At the MGGAC level, Ga substituting for Al in Hf2Ta2AlC3 in P63/mmc (12.5% Ga) shows a DOS within ~0.4 eV of E<sub>F</sub> of 0.245 states/eV per atom. According to GGA-PBEsol, the neutral point defect Li<sub>i</sub> in aluminum bromide (AlBr<sub>4</sub>) in P-1, triclinic (30-atom cell) has a total spin magnetic moment of the cell of 1 μ_B and a largest local magnetic moment (spin contribution) of 0.479 μ_B. At the GGA-PBEsol level, a (10-10) film of Sr6Pt2Pd (about 13 Å thick (on the ordered crystal's own axes), with Au for the outermost Pt) shows a WF of 2.79 eV. At the SG4 level, the neutral point defect V<sub>Ti</sub> in titanium nitride (Ti<sub>6</sub>N) in P-31m, trigonal (28-atom cell, N-rich) (remark: doubtful: it includes the strain energy of another functional's geometry) shows a defect formation enthalpy ΔH<sub>f</sub> of 2.60 eV. According to r2SCAN meta-GGA, barium tin oxide (BaSnO<sub>2</sub>) in Pmmn, orthorhombic has a reciprocal of the direction-averaged inverse hole effective mass of 1.780 m_e. According to GGA-PBEsol, Hg<sub>5</sub>S<sub>2</sub>Se<sub>2</sub>Te in I-4m2, tetragonal has a formation energy per atom of -0.16 eV per atom. At the r2SCAN+D3(BJ) level, a (001) slab of tin oxide (SnO<sub>2</sub>) in Pnma, orthorhombic (16.9 Å film) shows an ionization energy of 8.42 eV. In experiments on SnO2 (P42/mnm), the ionisation energy is 7.9 eV (valence band maximum relative to vacuum). According to PET-OMat-S (machine-learned potential), the Rh-Cu compound Rh<sub>3</sub>Cu<sub>7</sub> in C2/m, monoclinic has a G<sub>VRH</sub> of 50.98 GPa, a VRH-averaged elastic modulus E of 139.1 GPa, a Hill-averaged Poisson ratio of 0.364, a polycrystalline P-wave velocity of 4.899 km/s, a transverse elastic wave velocity in the polycrystal of 2.268 km/s and a Debye temperature Θ<sub>D</sub> from the average sound velocity of 326.6 K.